Calculated properties

## Nb₅Sb₄ (110) [I4/m, #87]
r2SCAN meta-GGA results
surface energy σ: 0.7 J/m^2

## AgCuBeSiTe₄ [I4̄, #82]
HSE06+D3 results
calculated minimum vertical gap between the valence and conduction bands: 1.05 eV
calculated band gap with SOC: 0.61 eV
density: 5.90 g/cm^3
energy above the convex hull of competing phases: 53 meV/atom

## Ba₄IrO₆ [R3̄c, #167]
r2SCAN meta-GGA results
max. atomic moment: 0.46 μB
magnetization: 0.00 T
energy advantage of parallel spin alignment over the best alternative arrangement: -3 meV per magnetic atom

## DyICl₂ [C2/m, #12]
G0W0 with the Bethe-Salpeter equation (from r²SCAN) results
remark: 4f levels left out
G0W0-BSE energy of the first direct exciton: 4.85 eV
calculated binding energy of the exciton associated with the optical gap: 1.30 eV

## Ca₂GaAlO₅ (141) [Pnma, #62]
r2SCAN meta-GGA results
surface energy σ: 1.4 J/m^2

## Sr3Pr4O9 [P-3m1]
r²SCANh results
remark: 4f levels left out
calculated minimum vertical gap between the valence and conduction bands: 5.16 eV

## RhSnCl5 [P21]
r2SCAN meta-GGA results
mean atomic volume: 30 Å³ per atom

## Mg2CoIr5B2 [P4/mbm]
r2SCAN meta-GGA results
formation energy per atom: -0.4 eV/atom

## Sc₈Zr₄Ti₈N₁₉ [R3̄m, #166]
r2SCAN meta-GGA results
mean atomic volume: 11 Å³ per atom

## MnVO₄ [C2/c, #15]
r²SCAN+U results
bulk modulus B0: 75 GPa

## In₃GaO₆ [R3̄, #148]
r2SCAN meta-GGA results
rigidity modulus: 71 GPa
modulus of elasticity in tension: 189 GPa

## Pt [Fm3̄m, #225]
r2SCAN meta-GGA results
elongation of the crystal's equilibrium form: 1
degree of flatness of the equilibrium particle shape: 1
Wulff-shape surface energy Σγ_hkl A_hkl/ΣA_hkl: 1.80 J/m^2
formation energy of a 5 nm nanoparticle: 0.217 eV/atom
sphericity of the Wulff shape: 0.96
measured: mean surface energy = 2.28 J/m² (at the melting point)